Simulation summary

With derived from HSE06, and from the study of doping limits (r2SCAN, against HSE06's band edges), we obtain for La2MgPtO6 (P21/c) a Fermi energy range ΔEF between the two doping limits of 1.90 eV.
With r2SCAN+rVV10, we obtain for Cr4Sr2KP4 (C2/m, #12) an E_form of -0.71 eV/atom.